First-principles data

## trigonal B5C36N5 (P3m1)
DFT-r2SCAN results
volume: 9 Å³ per atom

## Cr2SnO5 (C2/c)
r²SCAN+U+rVV10 results
volume: 10 Å³ per atom

## trigonal SnWO3 (P-3), NM calculation
r²SCAN+rVV10 results
volume: 14 Å³ per atom

## monoclinic Ga4O3 (P2_1/c)
DFT-r2SCAN results
volume: 15 Å³ per atom